First-principles data

Formula; Space group; Method; Result
Mg3N2; P63/mmc, hexagonal; r2SCAN; "number of electrons in occupied 2p states per N atom 5.1; mean energy of the filled nitrogen 2p states measured from the valence band edge -1.56 eV"
Fe8Hf3Zn; R3m, rhombohedral; r2SCAN; "number of electrons in occupied 5d states per Hf atom 3.3; centroid of the occupied Hf 5d PDOS (EF = 0) -2.37 eV; number of electrons in occupied 3d states per Fe atom 6.8; centroid of the occupied Fe 3d PDOS (EF = 0) -2.37 eV; number of electrons in occupied 3d states per Zn atom 9.9; centroid of the occupied Zn 3d PDOS (EF = 0) -7.16 eV"
Ca2FePt4Ge3; P-4m2; r2SCAN; "number of electrons in occupied 4p states per Ge atom 3.2; centroid of the occupied Ge 4p PDOS (EF = 0) -3.91 eV"
FeO6OsPa; C2/c, monoclinic; r2SCAN+U; "number of electrons in occupied 5d states per Os atom 5.3; mean energy of the filled osmium 5d states measured from the valence band edge -4.60 eV; number of electrons in occupied 2p states per O atom 4.8; mean energy of the filled oxygen 2p states measured from the valence band edge -4.04 eV"
CdO6PtU; P-31c, trigonal; r2SCAN; "number of electrons in occupied 4d states per Cd atom 9.9; mean energy of the filled cadmium 4d states measured from the valence band edge -6.88 eV; number of electrons in occupied 5d states per Pt atom 7.6; mean energy of the filled platinum 5d states measured from the valence band edge -4.05 eV; number of electrons in occupied 6d states per U atom 1.6; mean energy of the filled uranium 6d states measured from the valence band edge -4.46 eV"
C8H6BrN3O; P-1, triclinic; r2SCAN+rVV10; "number of electrons in occupied 2p states per N atom 3.0; mean energy of the filled nitrogen 2p states measured from the valence band edge -4.70 eV; number of electrons in occupied 4p states per Br atom 5.0; mean energy of the filled bromine 4p states measured from the valence band edge -2.09 eV"
IrRuScSi2; I-4m2, tetragonal; r2SCAN; "number of electrons in occupied 3p states per Si atom 2.9; centroid of the occupied Si 3p PDOS (EF = 0) -4.26 eV"
Co2Te3; R-3c, rhombohedral; r2SCAN; "number of electrons in occupied 3d states per Co atom 7.9; centroid of the occupied Co 3d PDOS (EF = 0) -2.07 eV; number of electrons in occupied 5s states per Te atom 1.9; centroid of the occupied Te 5s PDOS (EF = 0) -11.99 eV; number of electrons in occupied 5p states per Te atom 4.2; centroid of the occupied Te 5p PDOS (EF = 0) -3.84 eV"
LaPd3Si; P4mm, tetragonal; r2SCAN; "number of electrons in occupied 3p states per Si atom 2.8; centroid of the occupied Si 3p PDOS (EF = 0) -3.71 eV"
Nb6RhTa3; P21/m, monoclinic; r2SCAN; "number of electrons in occupied 5d states per Ta atom 3.9; centroid of the occupied Ta 5d PDOS (EF = 0) -1.76 eV; number of electrons in occupied 4d states per Nb atom 4.2; centroid of the occupied Nb 4d PDOS (EF = 0) -1.88 eV; number of electrons in occupied 4d states per Rh atom 8.2; centroid of the occupied Rh 4d PDOS (EF = 0) -3.28 eV"
BGeNb2; P63/mmc, hexagonal; r2SCAN; "number of electrons in occupied 2p states per B atom 2.4; centroid of the occupied B 2p PDOS (EF = 0) -2.94 eV"
Ag7BiF12; R-3, rhombohedral; r2SCAN; "number of electrons in occupied 2p states per F atom 5.7; centroid of the occupied F 2p PDOS (EF = 0) -3.91 eV"
Ag4PaF10; I4/m; r2SCAN; "number of electrons in occupied 4d states per Ag atom 9.8; centroid of the occupied Ag 4d PDOS (EF = 0) -1.34 eV; number of electrons in occupied 6d states per Pa atom 1.3; centroid of the occupied Pa 6d PDOS (EF = 0) -5.57 eV; number of electrons in occupied 5f states per Pa atom 1.3; centroid of the occupied Pa 5f PDOS (EF = 0) -4.33 eV"
C15H16N2O5S; P-1, triclinic; r2SCAN+rVV10; "number of electrons in occupied 2p states per C atom 2.6; mean energy of the filled carbon 2p states measured from the valence band edge -5.43 eV; number of electrons in occupied 1s states per H atom 0.6; mean energy of the filled hydrogen 1s states measured from the valence band edge -5.60 eV; number of electrons in occupied 2p states per O atom 4.4; mean energy of the filled oxygen 2p states measured from the valence band edge -4.52 eV"
BaIr2Zn2B; P4/mmm; r2SCAN; "number of electrons in occupied 5p states per Ba atom 6.0; centroid of the occupied Ba 5p PDOS (EF = 0) -13.55 eV; number of electrons in occupied 5d states per Ir atom 8.2; centroid of the occupied Ir 5d PDOS (EF = 0) -3.27 eV; number of electrons in occupied 3d states per Zn atom 10; centroid of the occupied Zn 3d PDOS (EF = 0) -7.34 eV"
C15H15FN4O4; P-1, triclinic; r2SCAN+rVV10; "number of electrons in occupied 2p states per N atom 3.3; mean energy of the filled nitrogen 2p states measured from the valence band edge -5.32 eV; number of electrons in occupied 2p states per F atom 5.3; mean energy of the filled fluorine 2p states measured from the valence band edge -5.92 eV"
CuGe2O7Rb4; P-1, triclinic; r2SCAN+U; "number of electrons in occupied 4p states per Ge atom 1.0; mean energy of the filled germanium 4p states measured from the valence band edge -3.95 eV; number of electrons in occupied 2p states per O atom 5.1; mean energy of the filled oxygen 2p states measured from the valence band edge -2.27 eV"
Cl6Cs2PdZn; I4/mmm, tetragonal; r2SCAN+rVV10; "number of electrons in occupied 3p states per Cl atom 5.6; mean energy of the filled chlorine 3p states measured from the valence band edge -2.55 eV"
AsFeP; P2/m, monoclinic; r2SCAN; "number of electrons in occupied 3p states per P atom 3.4; mean energy of the filled phosphorus 3p states measured from the valence band edge -3.74 eV"
Ba2BiTe; Cmcm, orthorhombic; r2SCAN+rVV10; "number of electrons in occupied 5s states per Te atom 1.9; centroid of the occupied Te 5s PDOS (EF = 0) -10.96 eV; number of electrons in occupied 5p states per Te atom 5.4; centroid of the occupied Te 5p PDOS (EF = 0) -2.65 eV"
BaBi4In6; P-6m2, hexagonal; r2SCAN+rVV10; "number of electrons in occupied 5p states per Ba atom 6.0; centroid of the occupied Ba 5p PDOS (EF = 0) -14.43 eV; number of electrons in occupied 5s states per In atom 1.5; centroid of the occupied In 5s PDOS (EF = 0) -4.51 eV; number of electrons in occupied 5p states per In atom 1.6; number of electrons in occupied 6s states per Bi atom 1.7"
AuCu2In; Pmmn, orthorhombic; r2SCAN; "number of electrons in occupied 3d states per Cu atom 9.8; centroid of the occupied Cu 3d PDOS (EF = 0) -3.03 eV; number of electrons in occupied 5d states per Au atom 9.7; centroid of the occupied Au 5d PDOS (EF = 0) -5.22 eV; number of electrons in occupied 5s states per In atom 1.3; centroid of the occupied In 5s PDOS (EF = 0) -6.46 eV"
Ga2La6NO; Fm-3m, cubic; r2SCAN+rVV10; "number of electrons in occupied 5d states per La atom 1.9; centroid of the occupied La 5d PDOS (EF = 0) -1.75 eV; number of electrons in occupied 4f states per La atom 0.2; centroid of the occupied La 4f PDOS (EF = 0) -2.14 eV; number of electrons in occupied 4s states per Ga atom 1.2; centroid of the occupied Ga 4s PDOS (EF = 0) -5.62 eV"
Au2Ga4Hf3; C2/m, monoclinic; r2SCAN; "number of electrons in occupied 4p states per Ga atom 2.4; centroid of the occupied Ga 4p PDOS (EF = 0) -3.79 eV"